Calculated properties

compound  space group  theory  remark  ΔE$_{mix}$ vs. F-43m BeTe and F-43m BeSe [meV/atom]
tetragonal Be$_{2}$TeSe  P-4m2  PBE+D3  doubtful: it includes the strain energy of another functional's geometry  33.82